{"formula": "PtCoNi6", "sg": "P-6m2", "xc": "DFT-LDA", "remark": "doubtful: it includes the strain energy of another functional's geometry", "enthalpy of mixing ΔH_mix from the P63/mmc end members Ni3Pt and Ni3Co [meV atom⁻¹]": 12.7}